vdW-DF-cx gives a neutral Mn vacancy in Nb2CrMn (P4/mmm) (32-atom cell) a mean density of states in a window of roughly ±0.4 eV centred on EF of 0.842 states/eV per atom. EAM (force field) gives NiPt2AgCu4 (Pmm2) a volume per atom of 13 A^3/atom. mBJ predicts that the Fe(Al) defect (6-fold site) in sillimanite (Al2SiO5) (#62) (1 in 8) has a total spin magnetic moment of the cell of 3 Bohr magnetons and a largest atomic spin magnetic moment of 2.773 Bohr magnetons. optPBE-vdW gives hexagonal YbFe2 (#194) (remark: 4f moments left out) a mean density of states in a window of roughly ±0.4 eV centred on EF of 1.248 states/eV per atom, a spin polarization P close to the Fermi level of -25.74 % and a largest atomic spin magnetic moment of 1.621 Bohr magnetons. DFT (r2SCAN) gives the (100) monoclinic Nb8V2Mo surface (#12) (7.5 Å film) a mean density of states in a window of roughly ±0.2 eV centred on EF of 1.258 states/eV per atom. DFT-PBEsol gives a slab model of the (010) surface of WIrRh (about 9 Å thick (on the ordered crystal's own axes), with Ru for the outermost Ir) a theoretical bandgap energy of 0.0 eV. HISS gives the (100) surface of Pb4CdS5 (Immm) (4.1 Å film) (remark: doubtful: the cells may differ in a second way, such as a distortion that only some of them made, so their differences needn't come from the stated change) a theoretical bandgap energy of 2.7 eV. DFT (r2SCAN) predicts that orthorhombic Mn2Fe2Co (#69) (remark: doubtful: it relaxed to a cell whose proportions differ from the given one's by over 8%) has a total magnetic moment per atom of 2.9 μB/atom.